First-principles data

Compound  Symmetry  System  Theory  Remark  Lowest thermodynamically stable charge state [e]
InAl3P4  P-43m, cubic  substitutional niobium impurity at the aluminum site, alloy with an ordered atomic arrangement  DD-RSH-CAM  -  -1
ferroelectric lithium tantalate  -  substitutional gold impurity at the tantalum site  DD-RSH-CAM  a further charge may be stable  -4
rhombohedral molybdenum disulfide  -  substitutional nickel impurity at the molybdenum site  DFT-HSE06  a charge may not be stable; this method missed its lab check  -2